We ran transition-state theory on rev-vdW-DF2//r2SCAN+rVV10 (no better than guessing on published processes) on the initial uptake of MoCl5 after the inhibitor (dimethylamino)trimethylsilane (100 Pa; a layer with a one-molecule gap in each cell wherever it stays, which leaves bare Al2O3 with none) on bare Mo(110) versus bare amorphous Al2O3 (precursor at 10 Pa) (remark: this method missed its lab check on sticking probabilities; first steps on ideal surfaces, not a film's selectivity; one patch of a glass that a learned potential made; the limits are for a further step that takes 1 s or no time; this approach missed its lab check on selectivity; uptake on Mo(110) may be too high; uptake on bare Al2O3 may be too high) and found that its lower limit of log10 of the uptake rate on Mo(110) over that on bare Al2O3 (550 °C) is 0.0 and its upper limit of log10 of the uptake rate on Mo(110) over that on bare Al2O3 (550 °C) is 1.1.